compound  symmetry  functional  bulk modulus [GPa]
Pd6PtAu  C2/m  r2SCAN meta-GGA  189